DFT results

Crystal; Space group; System; Method; Remark; Result
the reaction CH3CCHC(CH3)O* → CH3C(O)CHCCH2* + H* on Al/Cu-terminated η2-CuAl(001) (axes b < c < a); -; -; harmonic transition-state theory on optB88-vdW//rev-vdW-DF2; the same calculation in rev-vdW-DF2 missed its lab check on barriers; "log₁₀ of the forward rate constant k_f (s⁻¹) at 200 °C 8.3; log₁₀ of the forward rate constant k_f (s⁻¹) at 300 °C 9.1; log₁₀ of the forward rate constant k_f (s⁻¹) at 400 °C 9.7; 300 °C reverse rate constant per site at unit coverages, log10(k/s⁻¹) 7.4"
rutile GeO2; P42/mnm, tetragonal; complex of Si substituting for Ge and F substituting for O, charge +1, atom: Si with 5 O at 1.70 to 1.77 Å and 1 F at 2.10 Å, part of the defect; HSE06 ΔSCF on r²SCAN geometries; "such values missed their lab check; the frozen core may make Si's shifts 10 to 20% too large"; ΔE_B(Si 2p) relative to Si_Ge (q = 0) 0.49 eV
InP; P63mc, hexagonal; wurtzite, uniaxial tension along [0001], all other stress components relaxed; RPBE; not checked against measurements; critical engineering strain ε_c at peak tensile stress 15 %
the third intermediate in the aqueous cleavage of the Zr-O bond of Zr(OH)3-OZr(OH)3 (a cluster model of ZrO2) by HF; -; "4 further explicit waters, etchant at 1 mol/L, a path on which the metal first binds the new group; at this point: with the bond whole and a new group other than water on the metal"; B3LYP-D4/C-PCM; -; "distance between the central Zr and the leaving O 2.427 Å; d(Zr–F) of the new bond 2.022 Å; entering group–reaction centre–leaving group bond angle 76 degrees"
amorphous indium zinc oxide with an atomic In:Zn ratio of 2:1; -; "O atom (bonded to 3 In and 1 Zn; 3.60 Å from the defect) at interstitial H (charge +1; as a hydroxyl; nearest metals Zn at 2.5 Å, In at 2.6 Å, In at 2.7 Å, In at 3.1 Å and Zn at 3.1 Å)"; LAK on r²SCAN geometries; "such values missed their lab check; a learned potential made the glass; includes a lasting rearrangement of the glass"; ¹⁷O quadrupole coupling constant (C_Q) 2.22 MHz
amorphous In-Ga-Zn oxide (In:Ga:Zn = 1:3:6); -; "In atom (bonded to 5 O; 3.47 Å from the defect) at interstitial H (charge +1; as a hydroxyl; nearest metals Zn at 2.3 Å, Ga at 2.5 Å, Ga at 2.6 Å, Zn at 2.7 Å and Ga at 3.1 Å)"; r²SCAN; "such values missed their lab check, which had only other elements; a learned potential made the glass"; "C_Q(¹¹⁵In) 251 MHz; asymmetry η_Q of the quadrupole coupling tensor 0.27"
4H-SiC (P63mc) with Bi on 0.781% of the Si sites (3.8×10²⁰ cm⁻³); -; periodic array of neutral dopants, site beside 4 C (quasi-cubic), at the undoped r2SCAN lattice, site symmetry 3m, no spin-orbit coupling; r²SCAN; "not checked against measurements; another form is close in energy, and other methods may prefer it"; "net magnetic moment per dopant 0.75 Bohr magnetons; local spin moment m_Bi 0.10 Bohr magnetons; spin moment on the atoms adjacent to Bi 0.25 Bohr magnetons"
diamond (C); -; complex of a substitutional N atom and a substitutional Mg atom, charge 0, spin 1/2, about Cs symmetry, nucleus: C with 4 C at 1.52 to 1.55 Å, 2.29 Å from the atom with the most spin; DD-PBE0 on HSE06 geometries; -; "A_iso(¹³C) 29.2 MHz; dipolar ¹³C hyperfine coupling constant T (A∥ = a_iso + 2T) 5.16 MHz; Voronoi atomic spin population ρ 0.039 electrons"
the reaction Ni(CH2CHCH2)* → Ni(CH2CHCH)* + H* on Al-terminated Ni2Al3(10-11); -; -; r²SCAN+rVV10//rev-vdW-DF2; the same calculation in rev-vdW-DF2 missed its lab check; forward barrier E_a,fwd, referenced to the adsorbed reactant 1.09 eV
freestanding (111)-oriented Hf0.5Zr0.5O2 thin film 6 cation layers thick, cut from the ferroelectric orthorhombic Pca2_1 phase; -; polar axis c, Hf and Zr in alternate planes, with 1 × (OH⁻ added on the positive face and H⁺ added on the negative face), doped with 1 Si for Hf per 45 Å² cell, dopants in the outermost cation layer at the polarization's positive face; LDA on r²SCAN+rVV10 geometries; the same calculation in r2SCAN+rVV10 missed its lab check; energy of segregation from the middle of the slab (negative if exothermic) -1.411 eV per Si
(110)-cut slab of B1-AlN (Fm-3m) with 10 cationic layers and vacuum on both sides; -; cell: 2×2, cell area: 46 Å², HF uptake: 2 per face per cell; r²SCAN+rVV10; not checked against measurements; "percentage change from bulk in the separation of cation layers 1 and 2 (labelled from the surface inwards, mean of upper and lower faces) -10.4 %; percentage change from bulk in the separation of cation layers 2 and 3 (labelled from the surface inwards, mean of upper and lower faces) 5.8 %; percentage change from bulk in the separation of cation layers 3 and 4 (labelled from the surface inwards, mean of upper and lower faces) -2.5 %; percentage change from bulk in the separation of cation layers 4 and 5 (labelled from the surface inwards, mean of upper and lower faces) 1.5 %; percentage change from bulk in the separation of cation layers 5 and 6 (labelled from the surface inwards, mean of upper and lower faces) -1.1 %"
Si2CN4; Aea2, orthorhombic; interstitial W atom; DD-RSH-CAM; -; "distance between W and its nearest neighbor N in the +4 charge state 2.07 Å; distance between W and its nearest neighbor N in the +3 charge state 2.02 Å; distance between W and its nearest neighbor N in the +2 charge state 1.97 Å; distance between W and its nearest neighbor N in the +1 charge state 1.98 Å; distance between W and its nearest neighbor N in the 0 charge state 2.01 Å; distance between W and its nearest neighbor C in the -1 charge state 2.09 Å"